Calculated properties

gaseous Nb(SiMe3)Cl4, name: tetrachloro(trimethylsilyl)niobium by ωB97M-V//ωB97X-D3(BJ) -> change in the cation's energy on relaxing from the neutral's geometry (the cation is rearranged) -2.24 eV, change in the anion's energy on relaxing from the neutral's geometry -0.48 eV